1. 4H-SiC with a nitrided SiO2 dielectric on its polar faces, O atom (bonded to 1 H at 1.03 Å and 1 Si at 1.58 Å with an angle of 126°; bonded to the added H; 1.5 Å into the amorphous SiO2 from the interface at the C face (000-1) of 4H-SiC) at interstitial H (charge -1; 0.7 Å into the amorphous SiO2 from the interface at the C face (000-1) of 4H-SiC) in a stack: r²SCAN ΔSCF on HSE06 geometries (remark: atoms' shifts narrowly missed their lab check; one small model of the interface; the H stays a proton, with its electrons on the stack's own atoms) O 1s XPS peak shift toward higher binding energy from the average position inside the amorphous SiO2 before the defect is introduced -2.01 eV
2. amorphous Ga-Zn oxide (Ga:Zn = 1:5), O atom (neighbours Ga at 1.84 Å (which has 4 O), Zn at 1.84 Å (3 O), Zn at 1.90 Å (4 O); 3.41 Å from the defect) at an O vacancy holding one H (charge +1; as H on metal; the missing O was bonded to 4 Zn; nearest metals Zn at 1.7 Å, Zn at 2.1 Å, Zn at 2.8 Å, Zn at 3.2 Å and Zn at 3.6 Å): LAK ΔSCF on r²SCAN geometries (remark: not checked against measurements; a learned potential made the glass; includes a lasting rearrangement of the glass; without the cell's charged background, about 0.2 eV higher per unit of positive charge) core-electron binding energy shift ΔCEBE of O 1s from the O mean in the defect-free film 0.71 eV
3. interface model of monoclinic HfO2(001) on a-SiO2, O atom (bonded to 1 Si at 1.65 Å and 2 Hf at 2.11 to 2.44 Å; 1.5 Å from the defect's centre; 0.3 Å into the monoclinic HfO2 from the interface) at an O vacancy (charge +2; 1.8 Å into the monoclinic HfO2 from the interface) in a stack: PBEsol ΔSCF on HSE06 geometries (remark: atoms' shifts narrowly missed their lab check; one small model of the interface; atoms move off their sites) change in the same atom's O 1s binding energy on introducing the defect 1.63 eV, ΔEB^initial(O 1s) vs. the same atom without the defect 1.88 eV, final-state term of ΔEB(O 1s) relative to the same atom in the defect-free model -0.25 eV
4. bare Ru(0001), O atom (bonded to C, and to Ru of the surface) of intact adsorbed tBuCOOH, coverage 0.99 per nm²: RPBE ΔSCF on r²SCAN+rVV10 geometries (remark: not checked against measurements) core-level O 1s binding-energy shift (relative to O bonded to C in gaseous tBuCOOH, after adding the adsorbate-free surface's work function) -0.77 eV
5. (111)-oriented TiN with O on every N site of the next growth layer and H attached to one of every three such O atoms, O atom (in OH; bonded to H, and to Ti of the surface; one of 2 alike) of reacted H2O2 (split into 2 × OH (on Ti)), coverage 1.08 per nm²: RPBE ΔSCF on r²SCAN+rVV10 geometries (remark: not checked against measurements; an idealized termination; other products may be lower) ΔEB(O 1s) relative to H2O2(g) (O bound to H and O) after adding Φ of the adsorbate-free surface -5.85 eV
6. bare Co(0001), O atom (in C8H10O2Ru; bonded to C, and to Co of the surface; one of 2 alike) of the adsorbed product of the step Ru(dmbd)(CO)3 → Ru(dmbd)(CO)2* + CO* (dmbd = 2,3-dimethylbutadiene), coverage 1.19 per nm²: r²SCAN ΔSCF on r²SCAN+rVV10 geometries (remark: not checked against measurements; the product may have lower forms) O 1s core-level shift relative to O bonded to C in gas-phase Ru(dmbd)(CO)3, with the work function of the adsorbate-free surface added -3.33 eV, initial-state part of the O 1s shift (relative to O bonded to C in gaseous Ru(dmbd)(CO)3, after adding the adsorbate-free surface's work function) -0.24 eV, final-state (screening) part of the O 1s shift (relative to O bonded to C in gaseous Ru(dmbd)(CO)3, after adding the adsorbate-free surface's work function) -3.09 eV
7. amorphous SiO2 surface at a coverage of 4.1 Si-CH3 groups per nm², O atom (bonded to C and Si of the surface) of reacted atomic O (turned into CH3O (with CH3 from the slab, on Si)), coverage 0.69 per nm²: PBEsol ΔSCF on r²SCAN+rVV10 geometries (remark: not checked against measurements; one small patch, and a learned potential made the glass; other products may be lower) ΔBE(O 1s) vs. gas-phase H2O (reference O bonded to 2 H) -2.58 eV
8. amorphous-phase InGaZnO4, O atom (of a hydroxyl; neighbours Zn at 1.95 Å (which has 4 O), In at 2.11 Å (6 O), In at 2.41 Å (6 O); H at 0.979 Å; 0.98 Å from the defect) at interstitial H (charge +1; as a hydroxyl; nearest metals Zn at 2.3 Å, Zn at 2.5 Å, In at 2.5 Å, In at 2.6 Å and In at 2.8 Å): HSE06 ΔSCF on r²SCAN geometries (remark: a learned potential made the glass; without the cell's charged background, about 0.2 eV higher per unit of positive charge) core-electron binding energy shift ΔCEBE of O 1s from the O mean in the defect-free film 1.06 eV
9. cubic yttrium oxide, oxygen self-interstitial, charge -2, atom: O with 4 Y at 2.22 Å and 6 O at 2.63 to 2.68 Å, part of the defect: HSE06 ΔSCF on r²SCAN geometries (remark: such values missed their lab check) O 1s XPS chemical shift relative to the defect-free host -1.50 eV
10. a-Ga-Zn-O (cation ratio Ga:Zn = 1:2), O atom (neighbours Ga at 1.81 Å (which has 4 O), Zn at 1.97 Å (4 O), Zn at 2.00 Å (4 O); 2.54 Å from the defect) at interstitial H (charge -1; as H on metal; nearest metals Ga at 1.5 Å, Zn at 2.2 Å, Zn at 2.3 Å, Zn at 2.9 Å and Zn at 3.4 Å): r²SCAN ΔSCF (remark: not checked against measurements; a learned potential made the glass; usually not the lowest form at this charge; without the cell's charged background, about 0.2 eV higher per unit of positive charge) core-electron binding energy shift ΔCEBE of O 1s from the O mean in the defect-free film -0.18 eV
11. amorphous-phase Ga2O3, O atom (neighbours Ga at 1.87 Å (which has 4 O), Ga at 1.91 Å (4 O), Ga at 1.94 Å (4 O); 2.06 Å from the defect) at an O vacancy (charge +2; the missing O was bonded to 3 Ga; nearest metals Ga at 1.9 Å, Ga at 2.0 Å, Ga at 2.1 Å, Ga at 2.7 Å and Ga at 2.9 Å): HSE06 ΔSCF on r²SCAN geometries (remark: not checked against measurements; a learned potential made the glass; without the cell's charged background, about 0.2 eV higher per unit of positive charge) core-electron binding energy shift ΔCEBE of O 1s from the O mean in the defect-free film 0.83 eV
12. a-In-Zn-O (cation ratio In:Zn = 1:1), hydroxyl's O at interstitial H (charge -1; with two electrons trapped on metals): r²SCAN ΔSCF (remark: a learned potential made the glass; without the cell's charged background, about 0.2 eV higher per unit of positive charge; most sites may ionize in a larger cell; some sites aren't minima in HSE06; most sites include a lasting rearrangement of the glass; most sites are probably less stable than at charge +1) mean O 1s core-level binding-energy shift over 16 sites (relative to the O mean in the defect-free film) 1.06 eV, shift in O 1s core-electron binding energy (ΔCEBE) from the O average of the film without defects, minimum of 16 sites 0.10 eV, O 1s binding energy minus its mean over O atoms in the defect-free film, highest of 16 sites 1.78 eV, O 1s core-level binding energy shift relative to the O average in the defect-free film, averaged over the 6 sites bonded to 2 In and 1 Zn 1.00 eV, mean O 1s core-level binding-energy shift over the 5 sites bonded to 3 In (relative to the O mean in the defect-free film) 1.37 eV
13. bare Pt(111), O atom (in C8H10O2Ru; bonded to C; one of 2 alike) of the adsorbed product of the step Ru(dmbd)(CO)3 → Ru(dmbd)(CO)2* + CO* (dmbd = 2,3-dimethylbutadiene), coverage 0.94 per nm²: RPBE ΔSCF on r²SCAN+rVV10 geometries (remark: not checked against measurements; the program warned about the relaxation's electronic state; the product may have lower forms) O 1s core-level shift relative to O bonded to C in gas-phase Ru(dmbd)(CO)3, with the work function of the adsorbate-free surface added -2.42 eV
14. clean cubic TaN(100) in a distorted geometry, O atom (bonded to C, and to Ta of the surface) of intact adsorbed acetic acid, coverage 0.65 per nm²: r²SCAN ΔSCF on r²SCAN+rVV10 geometries (remark: not checked against measurements; the thin slab distorts; the surface is metastable, as it has a lower form; the slab is probably too thin, so it may be 0.4 eV off; at best metastable, as a reacted form is lower) ΔEB(O 1s) relative to C-bonded O in AcOH gas with the surface's pre-adsorption work function added -3.09 eV, initial-state O 1s chemical shift referenced to C-bonded O in the free AcOH molecule, after adding the surface's pre-adsorption work function -0.06 eV, final-state component ΔE_final of the O 1s shift from O bonded to C in AcOH gas, after addition of the work function of the surface without adsorbate -3.03 eV
15. clean (10-10)-oriented GaN surface, O atom (in C5H7O2; bonded to C, and to Ga of the surface; one of 2 alike) of reacted acetylacetone (enol) (split into C5H7O2 (on Ga) and H (on N)), coverage 1.01 per nm²: HSE06 ΔSCF on r²SCAN+rVV10 geometries (remark: not checked against measurements; other products may be lower) ΔBE(O 1s) relative to gas-phase acacH (O bonded to C) -0.58 eV
16. Al(111) (clean surface), O atom (bonded to H, and to 3 Al of the surface) of intact adsorbed OH, coverage 0.91 per nm²: r²SCAN ΔSCF on r²SCAN+rVV10 geometries (remark: not checked against measurements) XPS chemical shift of O 1s vs. O bonded to 2 H in H2O(g) (adsorbate-free surface work function added) -2.65 eV, initial-state component of the O 1s XPS chemical shift with respect to O coordinated by 2 H in gaseous H2O, after addition of the adsorbate-free substrate's work function 2.15 eV, screening contribution to the O 1s binding energy shift with respect to O bound to 2 H in gaseous H2O, with the work function of the adsorbate-free surface added -4.80 eV